First-principles data

Cd3Se4 (P-42_1m, tetragonal)
functional: r2SCAN+D4
theoretical band gap: 1.37 eV

α-GeSe (Pnma)
functional: HSE06
theoretical band gap: 1.33 eV
measured: band gap 1.1 eV (orthorhombic distorted rocksalt)

SrZr2N3 (P-3m1, trigonal)
functional: r2SCAN+rVV10
theoretical band gap: 0.00 eV

Sr3Hg3Sb4 (I-43d, cubic)
functional: HSE06
theoretical band gap: 0.53 eV